Calculated properties

SrCaGe2Se4 (No. 10) by PBEsol (remark: doubtful) -> average electronic part of the relative permittivity 10.57, static refractive index n(0) averaged over directions 3.251
HfZrSe2Te2 (No. 12) by r2SCAN+D3(BJ) (remark: without LO-TO splitting) -> highest-frequency Γ mode without LO–TO splitting 228 cm-1
In2SeI4 (I4/mmm) by PET-OMat-S (machine-learned potential) -> ΔEf -0.37 eV per atom
ZrIr2In (I4/mmm) by PBEsol (remark: doubtful) -> polarization-averaged intraband plasma energy 5.224 eV, intraband plasma frequency ωp (E ∥ ab) 2.504 eV, ρ0λ averaged over transport directions 15.12 10⁻¹⁶ Ω m², ρ0λ within the basal plane 58.44 10⁻¹⁶ Ω m²
GaN (R3m), +1.6% biaxial strain in the (0001) plane by r²SCAN -> ΔE vs. the undeformed cell 8.043 meV atom⁻¹, average in-plane stress (tensile positive) 6.897 GPa
magnesium oxide (No. 87) by HSE06 -> computed band gap 4.90 eV; vs experiment: MgO (rock-salt, Fm-3m): band gap = 8.0 eV (approximate value)
Na2CdGeSe3S (Cm) by LDA -> harmonic mean of the directional hole effective masses 0.785 m_0
LiBeP (No. 216) by PBEsol -> bulk modulus 79 GPa
Lu2Si2Se7 (No. 12) by r2SCAN+D3(BJ) -> computed lowest direct bandgap 1.491 eV
HfPdNi2Ge2 (P4mm), +1% biaxial strain in the (001) plane by PBEsol -> phonon-limited basal-plane resistivity at 300 K 55.22 μΩ·cm, phonon-induced electrical resistivity in the c direction at 300 K 96.52 μΩ·cm, electron-phonon coupling constant λ 0.762, electron mean free path at 300 K 2.058 nm
TiNb2Ga (P42/mmc) by r²SCAN -> volume per atom 16.9 A^3/atom
Ge2SeTe (No. 160), +3% uniaxial strain parallel to [1-100] by HSE06 -> computed band gap 0.51 eV
diphosphorus trisulfide (No. 62) by rVV10 -> electron effective mass 0.35 m_0
Hf2RuZn (No. 225) by HSE06 -> mean density of states in a window of roughly ±0.2 eV centred on EF 0.316 states/eV per atom, ⟨vF⟩ 4.077 10⁵ m/s, G_Hill 66.12 GPa, VRH-averaged elastic modulus E 174.5 GPa, elastic modulus C11 232.4 GPa, elastic modulus C12 125.8 GPa
Fe5W3 (No. 155) by r²SCAN -> volume per atom 13.1 A^3/atom
RbCsCaH4 (I4mm) by r²SCAN -> crystal density 2.785 g/cm3, ⟨dNN⟩ 2.505 Å, a-axis lattice constant 4.539 Å, c lattice constant 15.20 Å, average distance from the Cs site to its 9 nearest neighbors 3.208 Å